Simulation summary

| crystal | space group | functional | calculated band gap [eV] |
|---|---|---|---|
| SnSiF | P2/c, monoclinic | r2SCAN+rVV10 | 0.00 |